Calculated properties

Task: estimate the DFT (r2SCAN) result for Zr2TiSb (space group I-4).
Answer: net magnetic moment 0.0 μB per atom

Task: estimate the r2SCAN+rVV10 result for orthorhombic Tl<sub>2</sub>PdSe<sub>2</sub> (space group No. 71).
Answer: net magnetic moment 0.0 μB per atom

Task: estimate the r2SCAN+rVV10 result for rhombohedral Li<sub>2</sub>Mg<sub>2</sub>Pt (space group No. 166).
Answer: net magnetic moment 0.0 μB per atom

Q: What does DFT (r2SCAN) give for hexagonal LiMgBO<sub>3</sub> (space group No. 176)?
A: The net magnetic moment is 0.0 μB per atom.

Q: What does r2SCAN+rVV10 give for monoclinic Tl<sub>4</sub>BaV<sub>2</sub>O<sub>8</sub> (space group No. 8)?
A: The net magnetic moment is 0.0 μB per atom.

Q: What does DFT-PBE give for tetragonal ScPt<sub>4</sub>Ag<sub>4</sub> (space group No. 139)?
A: The net magnetic moment is 0.0 μB per atom.

Task: estimate the DFT (r2SCAN) result for MgP2H2F10 (space group P-1).
Answer: net magnetic moment 0.0 μB per atom

Q: What does r2SCAN+rVV10 give for BiSbO2I2 (space group P4mm)?
A: The net magnetic moment is 0.0 μB per atom.

Task: estimate the r2SCAN+U result for Li3FeO4 (space group Cmmm).
Answer: net magnetic moment 0.0 μB per atom

Task: estimate the DFT (r2SCAN) result for orthorhombic KNaNb<sub>2</sub>O<sub>6</sub> (space group No. 26).
Answer: net magnetic moment 0.0 μB per atom

Q: What does r2SCAN+rVV10 give for orthorhombic K<sub>2</sub>AgP (space group No. 63)?
A: The net magnetic moment is 0.0 μB per atom.

Task: estimate the DFT (r2SCAN) result for ScZr3Ni2 (space group Fmm2).
Answer: net magnetic moment 0.0 μB per atom